Calculated properties

Calculations on Sc<sub>4</sub>Se<sub>3</sub>S<sub>2</sub> (space group C2/m, No. 12) (start: r²SCAN) with G0W0@r2SCAN yield a τ<sub>e</sub> at 2 eV (G₀W₀) of 1.8 fs, an inelastic mean free path of electrons at 2 eV from one-shot GW of 0.3 nm, a G0W0 hole lifetime at 2 eV of 24.4 fs, an inelastic scattering length of holes at 2 eV in the G0W0 approximation of 6.0 nm and an inelastic mean free path of electrons at 5 eV from one-shot GW of 0.7 nm.